Calculated properties

Compound; Space group; Method; Result
HgFeO3; P21/m; r2SCAN+U+rVV10; "electron mass (along b) 0.19 m_e; electron mass (at 3° from a) 0.94 m_e; electron mass (at 3° from the normal to the ab plane) 8.1 m_e"
C₁₁H₁₁NO₄; P-1; r2SCAN+rVV10; "electron mass (at 15° from the normal to the ab plane) 13 m_e; electron mass (at 6° from a) 19 m_e"
Br₆HgRbRu; P312; r2SCAN+rVV10; "electron mass (in the ab plane) 2.9 m_e; electron mass (along c) 22 m_e"
B₂Na₂S₇; C2/c; r2SCAN meta-GGA; "electron mass (at 12° from the normal to the bc plane) 0.36 m_e; electron mass (at 12° from c) 1.9 m_e; electron mass (along b) 7.0 m_e"
Cl₈H₂OsRb; P-1; r2SCAN+rVV10; "electron mass (at 22° from [10−1]) 47 m_e; electron mass (at 7° from [01−1]) 48 m_e"
HfO₅SiSr; C2/c; r2SCAN meta-GGA; "electron mass (at 11° from the normal to the ab plane) 0.73 m_e; electron mass (along b) 0.94 m_e; electron mass (at 11° from a) 0.99 m_e"
YAuTe2; Cm; r2SCAN+rVV10; "electron mass (along b) 0.20 m_e; electron mass (at 6° from the normal to the ab plane) 1.0 m_e; electron mass (at 6° from a) 2.9 m_e"
Cl₃OP; Pnma; r2SCAN+rVV10; "electron mass (along b) 1.1 m_e; electron mass (along c) 1.7 m_e; electron mass (along a) 2.7 m_e"
Ba2EuPaO6; P21/c; r2SCAN meta-GGA; "electron mass (along b) 14 m_e; electron mass (at 23° from [101]) 14 m_e; electron mass (at 12° from [10−1]) 16 m_e"
BaCaMnTe3; Cmcm; r2SCAN+rVV10; "electron mass (along a) 0.38 m_e; electron mass (along b) 0.65 m_e; electron mass (along c) 0.72 m_e"
MoP₄Rb₆; P6₃mc; r2SCAN+rVV10; "electron mass (in the ab plane) 1.9 m_e; electron mass (along c) 2.5 m_e"
Br₆GaRb₂Y; P2₁/c; r2SCAN+rVV10; "electron mass (along b) 0.59 m_e; electron mass (at 2° from a) 0.99 m_e; electron mass (at 2° from the normal to the ab plane) 2.5 m_e"
C₈H₅BF₃IO₄; P-1; r2SCAN+rVV10; "electron mass (at 5° from the normal to the bc plane) 9.2 m_e; electron mass (at 3° from the normal to the ab plane) 26 m_e"
Al₂Ba₃Sb₄; Pnma; r2SCAN+rVV10; "electron mass (along a) 0.65 m_e; electron mass (along b) 1.1 m_e; electron mass (along c) 1.8 m_e"
C₁₄H₂₈CoN₂O₁₂; P-1; r2SCAN+U+rVV10; "electron mass (at 5° from [01−1]) 3.8 m_e; electron mass (at 11° from [011]) 27 m_e; electron mass (at 6° from the normal to the bc plane) 41 m_e"
Ac₂BiRb₃S₆; C2/m; r2SCAN+rVV10; "electron mass (normal to the ab plane) 0.60 m_e; electron mass (along a) 0.85 m_e; electron mass (along b) 0.86 m_e"
GaK₆Na₃Sb₄; P6₃/mmc; r2SCAN+rVV10; "electron mass (in the ab plane) 0.26 m_e; electron mass (along c) 1.4 m_e"
Cl₆NiNp; P-31m; r2SCAN+U+rVV10; electron mass (along c) 16 m_e
NiRuSn₂Ta₂; I-42d; r2SCAN meta-GGA; "electron mass (in the ab plane) 0.62 m_e; electron mass (along c) 1.3 m_e"
Cl₉CuK₃Mg₂; C2/m; r2SCAN meta-GGA; "electron mass (along b) 2.0 m_e; electron mass (at 12° from the normal to the bc plane) 9.7 m_e; electron mass (at 12° from c) 16 m_e"
C₁₀H₁₂O₄N₂; P-1; r2SCAN+rVV10; "electron mass (at 15° from [110]) 2.1 m_e; electron mass (at 24° from a) 4.6 m_e; electron mass (at 2° from the normal to the ab plane) 32 m_e"
S₆Sn₂Te; P-31m; r2SCAN+rVV10; "electron mass (in the ab plane) 0.58 m_e; electron mass (along c) 0.93 m_e"
Rb₂Te₄UY; P2/m; r2SCAN+rVV10; "electron mass (along b) 0.28 m_e; electron mass (at 7° from [101]) 0.58 m_e; electron mass (along [10−1]) 1.4 m_e"
Cs₄La₃PuTe₈; R-3m; r2SCAN+rVV10; electron mass (in the ab plane) 8.3 m_e